crystal  space group  case  functional  result
1T-TiSSe  -  -  DFT-LDA  DOS at E_F 0.242 states/eV per atom; mean magnitude of the group velocity on the Fermi surface 3.041 10⁵ m/s
Si4Ge3C  P-43m, #215  uniaxially strained by -0.5% along [111]  DFT (PBEsol)  DOS at E_F 0.057 states/eV per atom
Mg2LiNi3In2  P-4m2, #115  -  PW91  DOS at E_F 0.484 states/eV per atom
MoN  P6_3/mmc, #194  (0001) biaxial strain, ε = +2%  revPBE  DOS at E_F 0.436 states/eV per atom; E(ε) − E(0) 17.04 meV per atom; mean in-plane normal stress in the tension-positive convention 12.34 GPa
SiTi  Fm-3m, #225  -  DFT (PBEsol)  DOS at E_F 0.286 states/eV per atom; mean magnitude of the group velocity on the Fermi surface 3.231 10⁵ m/s
Ni3Cd4  C2/m, #12  -  DFT (r2SCAN)  DOS at E_F 0.595 states/eV per atom
Hf3NbC4  Pm-3m, #221  -  DFT-LDA  DOS at E_F 0.216 states/eV per atom
Ba2HgFeS4  P4/mmm, #123  -  DFT (r2SCAN)  DOS at E_F 0.264 states/eV per atom; spin polarization around the Fermi energy -79.10 %; largest single-site spin moment (m_max) 2.927 μ_B